Computed values

tetragonal Ti3TaRu2(110) surface in P4/mmm, t_film = 8.6 Å | r²SCAN+SOC | surface energy per unit area 2.52 J m-2
monoclinic MgRh3B in C2, Cd_Mg, 1 of 6 replaced | PET-OMAD-S (machine-learned potential) | energy of substitution 0.90 eV
monoclinic Au8Cu4Bi in C2/m, Ni_Au (14-fold site), 1 of 16 replaced | DFT (r2SCAN) | energy of substitution 0.48 eV
tetragonal Pt5Al(110) surface in P4/mmm, t_film = 7.9 Å | mBEEF | WF 5.51 eV
orthorhombic Ni3Al2 in Fdd2 | DFT (r2SCAN) | volume 11.5 Å^3/atom
rhombohedral Sc4Ir2Si(0001) surface in R-3m, t_film = 14.6 Å | r²SCAN+SOC | density of states N(E) averaged over approximately E_F ± 0.2 eV 0.452 states/eV per atom
tetragonal CaNi2Ga2 in P4/nmm | DFT-PBEsol | theoretical E_g 0.00 eV
monoclinic Pb3Zn2S2Te3(010) surface in Cm, t_film = 8.2 Å | DFT (r2SCAN) | E_vac − E_VBM 5.04 eV
monoclinic Nb2RuSi2 in C2/m, Va_Ru^{×}, 30-atom cell, chemical potentials of the pure elements | r²SCAN+D3(BJ) | energy of formation 3.59 eV
hexagonal CsLuTe2(11-20) surface in P6_3/mmc, t_film = 4.4 Å | DFT (r2SCAN) | E_vac − E_VBM 4.96 eV
rhombohedral Mo2O3(11-20) surface in R-3c, t_film = 9.3 Å | DFT (r2SCAN) | surface energy per unit area 2.17 J m-2
ThCr2Si2-type BaRh2As2 | DFT (r2SCAN) | volume 21.4 Å^3/atom
NiO in R-3m, Te substituting for Ni, 1 in 14 | DFT (r2SCAN) | net spin magnetic moment per cell 0.000 μB | highest spin moment of any atom 1.599 μB
UNi2Al3 in Cmmm, neutral Al vacancy (site 2 of 2), 36-atom cell | DFT (r2SCAN) | density of states N(E) averaged over approximately E_F ± 0.4 eV 0.733 states/eV per atom | net spin magnetic moment per cell 0.000 μB | highest spin moment of any atom 2.170 μB
monoclinic Ni3Si2Ge2 in Cm | DFT (r2SCAN) | density of states N(E) averaged over approximately E_F ± 0.4 eV 0.323 states/eV per atom | mixing enthalpy with respect to R-3m Ni3Si4 and R-3m Ni3Ge4 23.45 meV per atom
AsP, Ge_As in a sheet, doped with 25% germanium | SOGGA (remark: doubtful) | theoretical largest energy gap near the Fermi level 0.600 eV